Sr3RhIn3Sn2 (space group P-62m), (10-10) surface, 6.7 Å film by DFT (r2SCAN) -> surface energy σ 0.76 J/m2
YHfSb, (100) slab, about 8 Å thick (on the ordered crystal's own axes), with Lu for the outermost Y by DFT (r2SCAN) -> work function φ 3.92 eV
(100) Hf2PdSi2 surface (space group C2/m), 13.4 Å film by rev-vdW-DF2 -> DOS near E_F (about ±0.2 eV) 0.480 states/eV per atom
güggenite (MgCu2O3), substitutional Fe impurity at the Mg site (FeMg), 1 in 8 by DFT-PBEsol (remark: doubtful: the cells may be in different spin or electronic states, so their differences needn't come from the stated change) -> DOS near E_F (about ±0.4 eV) 0.359 states/eV per atom
Na2AgCl3 (space group I4/mmm) by RS-DDH -> computed widest DOS gap near the Fermi level E_F 4.518 eV, computed energy separation between the highest filled and lowest empty states 4.518 eV
(100) Sr2Pt2Pd2P3 surface (space group I-4m2), 8.3 Å film by DFT (r2SCAN) -> work function φ 3.88 eV
MoAl2 (space group Cmcm), neutral Al on the Mo site (AlMo), 36-atom cell by DFT (r2SCAN) -> DOS near E_F (about ±0.4 eV) 0.213 states/eV per atom
NiMoAlB2 (space group C2/m) by SOGGA -> formation enthalpy -0.25 eV/atom
Ba2Pd4SbBi3 (space group C222), substitutional Si impurity at the Bi site (SiBi) (4-fold site), 1 in 9 by hybrid DFT (HSE06) -> ΔE_sub 0.03 eV
InAl5Sb6 (space group Pm), neutral vacancy on the In sublattice (VIn), 48-atom cell by DD-r2SCANH -> computed widest DOS gap near the Fermi level E_F 1.008 eV, total spin moment m_s of the cell 1 μ_B, largest atomic spin magnetic moment 0.288 μ_B
Ti7WSn2C4P2 (space group Aem2), far pair by hybrid DFT (HSE06) (remark: doubtful: it includes the strain energy of another functional's geometry) -> defect–defect interaction energy (negative if attractive) 0.235 eV
Ga2AlPAs2 (space group C2), Si substituting for Al, 1 in 6 by hybrid DFT (HSE06) -> computed widest DOS gap near the Fermi level E_F 1.785 eV, computed energy separation between the highest filled and lowest empty states 0.000 eV